Task: estimate the DFT (PBEsol) result for Re diffusion along the Σ11 (113)[1-10] symmetric tilt grain boundary in fcc Ir (remark: the same calculation in r2SCAN missed its lab check; not relaxed in its magnetic state).
Answer: segregation energy relative to the most stable site in bulk Ir (negative = favourable) -0.05 eV